First-principles data

Hg5SeTe4 [R3m, rhombohedral]
functional: DFT-PBEsol
minimum optical phonon frequency ω_min at the Γ point (imaginary modes negative): 15.86 cm^-1

Al2MgGeN4 [I-42m, tetragonal], +1.5% biaxial strain parallel to (100)
functional: AM05
strain energy: 3.710 meV per atom
direction-averaged in-plane stress σip (positive for tension): 3.488 GPa

Al4Fe5Si [P4/mmm, tetragonal]
functional: PBEsol+SOC
magnetization M: 0.25 μ_B/atom

Mg3STe2 [Imm2, orthorhombic]
functional: DFT-r2SCAN
remark: without LO-TO splitting
highest phonon wavenumber at q = 0 (without LO–TO splitting): 326 cm^-1

Rb2SeBr4 [I4/mmm, tetragonal]
functional: PET-OMat-S (machine-learned potential)
V/N: 40.9 Å^3/atom

CdK2GeS4 [C2, monoclinic]
functional: r2SCAN+D3(BJ)
minimum optical phonon frequency ω_min at the Γ point (imaginary modes negative): 61.47 cm^-1
average ε∞: 4.264
long-wavelength index of refraction (isotropic average): 2.065

Ge3Sn [P-4m2]
functional: DFT-r2SCAN
V/N: 25.8 Å^3/atom

CdCa3F4Cl4 [Pm, monoclinic]
functional: r2SCAN+D3(BJ)
average electron effective mass: 0.66 m0